Within r2SCAN+D3(BJ), S2 Sn1 [R-3m] is found to have a volume of 23 Å3/atom.
Within rMGGAC, La3 O1 [R-3c] is found to have a mean density of states in a window of roughly ±0.2 eV centred on E_F of 1.284 states/eV per atom.
Al3 Ni1 [Pmmm] (-2.4% (010) biaxial strain) was studied in r2SCAN, where its computed band gap equals 0.0 eV. In experiments on unstrained Al3 Ni1 (Pnma), the band gap is 0 eV (metallic, no gap).
Within PET-OMat-S (machine-learned potential), N2 Sc8 Si3 Sn1 [Amm2] is found to have a Voigt–Reuss–Hill shear modulus of 56.07 GPa, an aggregate Young's modulus Y (VRH) of 140.1 GPa, a Poisson's ratio (Hill) of 0.250, a speed of sound (longitudinal, polycrystalline) of 6.717 km s⁻¹, a v_t (polycrystal) of 3.880 km s⁻¹ and an elastic Debye temperature θ_D of 482.2 K.
Within LDA, Al2 As2 Ca1 [R-3m] ([1-100], [11-20] shear strain component = +5.4%) is found to have an E_strained − E_unstrained of 10.39 meV per atom and a tangential stress of 2.712 GPa.
Ge5 Se1 Sn1 Te5 [Cm] (-3% axial strain in the [001] direction) was studied in LDA (remark: doubtful: the gap is so narrow that the bands may be crossed or inverted), where its computed band gap equals 0.1 eV.
Within PBEsol+D3(BJ), Ag2 Au1 Bi4 [C2/m] is found to have a mean density of states in a window of roughly ±0.2 eV centred on E_F of 0.397 states/eV per atom.
Within AM05, IrCoSi4 [R-3m] (remark: doubtful: it includes the strain energy of another functional's geometry) is found to have an E_form of -0.6 eV/atom.
Within RS-DDH, C6H22Br4N2Sn [P-1] (at p = 1 GPa) is found to have a computed band gap of 6.5 eV.
HfZr3STe7 [P3m1] was studied in PBEsol (remark: doubtful: it includes the strain energy of another functional's geometry), where its E_form equals -0.9 eV/atom.
Ni7 Pt1 [P-6m2] was studied in MACE-MPA-0 (machine-learned potential), where its Voigt–Reuss–Hill shear modulus equals 81.23 GPa, its aggregate Young's modulus Y (VRH) equals 215.5 GPa, its second-order elastic constant C11 equals 338.6 GPa, its second-order elastic constant C12 equals 169.2 GPa, its second-order elastic constant C13 equals 125.6 GPa and its second-order elastic constant C33 equals 346.5 GPa.
As1 Ge1 La4 Te2 [P2/m] was studied in HSE06, where its mean density of states in a window of roughly ±0.2 eV centred on E_F equals 0.286 states/eV per atom.